Simulation summary

Ag$_{2}$Au$_{4}$Cd$_{2}$Sn (space group No. 12) was studied in r²SCAN+SOC (remark: doubtful: it includes the strain energy of another functional's geometry), where its energy of mixing from Au4Ag2Cd3 and Au4Ag2Sn3 in the C2/m structure equals 7.845 meV/atom.